* moly disulfide (MoS₂), two-dimensional crystal: PBE (remark: without LO-TO splitting) highest zone-center phonon frequency 458 cm⁻¹